Computed values

r2SCAN run on one additional He atom incorporated in an amorphous WSi2 matrix, in one cell, at the highest saddle of the easiest endless path, with nearby atoms W 2.05, Si 2.21, Si 2.36 Å away (remark: a learned potential made the glass; no mode is imaginary here, as the unstable one also moves the host) finished: frequency of the lowest of three localized He vibrations with the host held fixed = 278 cm^-1, vibrational wavenumber of He in the frozen host (intermediate of three modes) = 470 cm^-1, vibrational frequency ν_max of He (highest of 3 modes, fixed host) = 609 cm^-1